{"formula": "GaTaOCl4", "sg": "C2", "case": "2D form, number of layers: 1", "xc": "r²SCAN+rVV10", "mean electron mass [m_e]": 0.78}
{"formula": "Hf5C4N(100) surface", "sg": "C2/m", "case": "18.7 Å thick film", "xc": "r²SCAN", "work function [eV]": 4.12}